Simulation summary

At the r²SCAN on HSE06 geometries level, the C–Ge complex (C(i)–Ge(Si)) in Si (charge +1, spin 1/2, about Cs symmetry, nucleus: Si with 1 C at 1.85 Å, 2 Si at 2.34 Å and 1 Ge at 2.50 Å, 1.85 Å from the atom with the most spin) (remark: sensitive to the k-mesh; rough, as it's sensitive to the k-mesh; the isotropic part lacks core polarization) shows an isotropic ²⁹Si hyperfine parameter A_iso of 29.8 MHz and an anisotropic HF interaction constant b for ²⁹Si (defined by A∥ = a + 2b) of -0.50 MHz.